Within r2SCAN, RhIr2 (Pnma) is found to have a 58.4 nm reflectivity calculated with time-dependent DFT of 30.0 %, a 30.4 nm reflectivity calculated with time-dependent DFT of 2.95 %, a TDDFT absorption depth at 58.4 nm of 3.5 nm and a TDDFT absorption depth at 30.4 nm of 12.3 nm.
BeB2C2 (Pmmn) was studied in r2SCAN, where its 58.4 nm reflectivity calculated with time-dependent DFT equals 29.8 %, its 30.4 nm reflectivity calculated with time-dependent DFT equals 1.16 %, its TDDFT absorption depth at 58.4 nm equals 7.4 nm and its TDDFT absorption depth at 30.4 nm equals 45.2 nm.